With VASP (HSE06 on PBE+U geometries), we obtain for Al5Ga31N36 doped with beryllium a trap level above the valence band edge of 0.5863 eV, a log10(c_p) of -4.43 cm³/s, an E_PL of 1.96 eV and a radiative electron capture rate constant of 0.273 10⁻¹³ cm³/s.
Calculations on the sodium–oxygen complex in a film of Ga15In21N36 of thickness 400 nm and dopant density 1×10¹⁷ cm⁻³ with VASP (PBE+U) yield a trap level above the valence band edge of 0.8895 eV, a common logarithm of the Shockley–Read–Hall recombination lifetime of -9.04 s and an open-circuit photovoltage of 0.925 V.
With VASP (PBE), we obtain for Mg–P in Al3Ga32In1N36 a trap level above the valence band edge of 0.6370 eV, a T_peak (DLTS) of 304 K, an E_PL of 2.49 eV and a radiative electron capture rate constant of 1.20 10⁻¹³ cm³/s.
With VASP (PBE+U), we obtain for Na–O in GaN a trap level above the valence band edge of 1.147 eV, a h⁺ capture barrier of 0.357 eV, a log10(c_p) of -8.55 cm³/s and a radiative electron capture rate constant of 0.145 10⁻¹³ cm³/s.
With VASP (PBE), we obtain for Al18Ga18N36 doped with carbon a trap level above the valence band edge of 0.6845 eV, a h⁺ capture barrier of 0.102 eV and a radiative electron capture rate constant of 1.09 10⁻¹³ cm³/s.
With VASP (PBE+U), we obtain for Mg in Al15Ga18In3N36 a trap level above the valence band edge of 0.3726 eV, a log10(c_p) of -4.90 cm³/s, an E_PL of 2.86 eV and a radiative electron capture rate constant of 0.445 10⁻¹³ cm³/s.
Calculations on Al6Ga30N36 doped with barium with HSE06 with charge correction, and PBE+U band edges corrected to HSE06 yield a trap level above the valence band edge of 1.412 eV.
Calculations on Mg–P in GaN with VASP (PBE) yield a trap level above the valence band edge of 0.5885 eV, a T_peak (DLTS) of 284 K, an E_PL of 2.51 eV and a radiative electron capture rate constant of 1.40 10⁻¹³ cm³/s.